DFT results

The 119Sn Mössbauer resonance in monoclinic ordered Li2Sn0.5Ge0.5O3 (C2) was studied in DFT (r2SCAN), where its isomer shift against CaSnO3 or SnO2 (Sn) equals 0.19 mm/s, its quadrupole splitting (Sn) equals -0.36 mm/s, its field gradient Vzz (Sn) equals 4.35 ×10²¹ V/m² and its field gradient's asymmetry (Sn) equals 0.16. Within DFT (r2SCAN), the 119Sn Mössbauer resonance in orthorhombic SnPtNb14 (Cmmm) is found to have an isomer shift against CaSnO3 or SnO2 (Sn) of 1.54 mm/s, a quadrupole splitting (Sn) of -0.18 mm/s, a field gradient Vzz (Sn) of 1.94 ×10²¹ V/m² and a field gradient's asymmetry (Sn) of 0.94.